Simulation summary

r2SCAN+U predicts that triclinic CsCeSn2Cl8 (P-1) has a net magnetization of 0.028 T.